Calculated properties

wurtzite BAs by GFN1-xTB (tight binding) => lowest q = 0 optical phonon frequency ν_opt (minus sign if imaginary) 127.8 cm^-1